[ωB97X-D3(BJ)] gaseous Zr(OMe)4(OMe2)⁺, doublet, cation of: (dimethyl ether)tetramethoxozirconium: zero-point energy = 6.722 eV
[rev-vdW-DF2] Rh(hfac)(CO)2 adsorbed on Rh(111) precovered with 7.6 H per nm², 1.57 nm² cell, hfac: hexafluoroacetylacetonate: net Bader charge on the adsorbate = -0.86 e, work function change on adsorption = 0.40 eV, highest harmonic wavenumber of the adsorbate = 3060 cm-1
[HSE06 on r2SCAN geometries] Ga2O3 (amorphous), Ga atom (bonded to 4 O; 3.42 Å from the defect) at an O vacancy (charge +2; the missing O was bonded to 4 Ga; nearest metals Ga at 2.1 Å, Ga at 2.1 Å, Ga at 2.3 Å, Ga at 2.4 Å and Ga at 3.1 Å) (remark: such values missed their lab check; a learned potential made the glass): quadrupole coupling C_Q of ⁷¹Ga = 12.7 MHz
[rev-vdW-DF2] HCOO adsorbed on the (0001) face of ruthenium with an existing adlayer of 2.5 acac/nm², 1.59 nm² cell, acac: acetylacetonate: shortest bond from adsorbate O to surface Ru = 2.13 Å, longest O-C bond length within the adsorbate = 1.27 Å, C-H bond length within the adsorbate = 1.11 Å
[ωB97M-V/SMD//B3LYP-D4] the aqueous cleavage of the Ge-Ge bond of Ge(GeH3)(OH)2-GeH3 (a cluster model of germanium) by F⁻, 2 further explicit waters, etchant at 1 mol/L, associative path (remark: this method missed its lab check; ωB97M-V's barriers for Ge and SiGe are far above those from measured etch rates): gas-phase electronic part of the Gibbs energy barrier at 25 °C = -63.3 kJ/mol, continuum solvation part of the Gibbs energy barrier at 25 °C = 125.2 kJ/mol, zero-point part of the Gibbs energy barrier at 25 °C = -7.1 kJ/mol, thermal enthalpy part of the Gibbs energy barrier at 25 °C = -1.3 kJ/mol, entropic (-TΔS) part of the Gibbs energy barrier at 25 °C = 53.0 kJ/mol
[r2SCAN] amorphous InGaZnO4 of low density (4.75 g/cm³), In atom (bonded to 5 O; to 6 O without the defect; 2.25 Å from the defect) at an O vacancy (charge +2; the missing O was bonded to 3 In and 1 Ga; nearest metals In at 2.0 Å, In at 2.2 Å, Ga at 2.4 Å, In at 2.8 Å and Zn at 3.6 Å) (remark: not checked against measurements; a learned potential made the glass; includes a lasting rearrangement of the glass; without the cell's charged background, about 0.2 eV higher per unit of positive charge; with the core hole its sign may differ): initial-state In 1s binding-energy shift (relative to its element's mean in the defect-free film) = 0.27 eV, initial-state In 1s binding-energy shift (relative to the same atom without the defect) = 0.47 eV
[r2SCAN] amorphous Ga-Zn oxide (Ga:Zn = 1:5), O atom (bonded to 1 Ga and 3 Zn; 3.39 Å from the defect) at an O vacancy holding two H (charge +2; as one H on metal and a hydroxyl; the missing O was bonded to 4 Zn; nearest metals Zn at 1.9 Å, Zn at 1.9 Å, Zn at 2.3 Å, Zn at 2.9 Å and Zn at 3.1 Å) (remark: such values missed their lab check; a learned potential made the glass): quadrupole coupling C_Q of ¹⁷O = -2.45 MHz, field-gradient asymmetry η = 0.89
[r2SCAN ΔSCF] Ga-Zn-O in the amorphous phase (Ga:Zn at. ratio 2:1), Ga atom (neighbours O at 1.81, 1.84 and 1.91 Å; H at 1.54 Å; nearest metal Zn at 3.03 Å; 1.54 Å from the defect) at an O vacancy holding one H (charge +1; as H on metal; the missing O was bonded to 2 Ga and 1 Zn; nearest metals Ga at 2.1 Å, Zn at 2.4 Å, Ga at 2.5 Å, Ga at 2.6 Å and Zn at 3.2 Å) (remark: not checked against measurements; a learned potential made the glass; without the cell's charged background, about 0.2 eV higher per unit of positive charge): core-level Ga 2p binding-energy shift (relative to its element's mean in the defect-free film) = 0.05 eV
[r2SCAN+rVV10] bare AlAs (110) surface, reaction NH3(g) → NH2* + H* (dissociative adsorption; NH2 goes to the Al atom and H to the As atom) at two bonded surface atoms (bare Al and bare As), 1.36 nm² surface cell (remark: not checked against measurements): adsorption energy before reaction (negative if bound) = -1.80 eV, reaction energy (from the separated reactants to the product) = -0.39 eV
[ωB97M-V/C-PCM//B3LYP-D4] HF2⁻-mediated Ge–Si bond breaking with NH4⁺ participation in the SiGe model compound Ge(SiH3)3-SiH3 in water, reactants plus 3 explicit H2O, preformed etchant complex conc. 1 M, direct non-adduct route (remark: this method missed its lab check): Gibbs energy of the reactant complex relative to the separated reactants (25 °C) = 38.6 kJ/mol, Gibbs energy of the transition state relative to the separated reactants (Ge-F forms, Si-F forms, Ge-Si breaks and H transfer, 25 °C) = 191.5 kJ/mol, Gibbs energy of the product complex relative to the separated reactants (25 °C) = 43.3 kJ/mol
[r2SCAN on HSE06 geometries] α-GaN, Ag interstitial (Ag(i)), charge +2, spin 1/2, about Cs symmetry, nucleus: N with 4 Ga at 1.94 to 1.95 Å, 2.76 Å from the atom with the most spin: quadrupole coupling eQVzz/h of ¹⁴N = 0.26 MHz, net spin on the atom (in its Voronoi cell) = 0.065 electrons
[HSE06 ΔSCF on HSE06+D3(BJ) geometries] non-crystalline HfO2 on top of a single WSe2 monolayer, W atom (bonded to 5 Se at 2.49 to 2.54 Å and 1 W at 3.09 Å; 2.5 Å from the defect's centre; 3.1 Å into the monolayer WSe2 from the other interface) at a Se vacancy (charge -1; spin moment 1 μB; 1.6 Å into the monolayer WSe2 from the interface) in a stack (remark: atoms' shifts narrowly missed their lab check; one small model of the interface; the mean of any spin-split line): core-level W 4f binding-energy shift (relative to the mean line inside the monolayer WSe2 without the defect) = -0.64 eV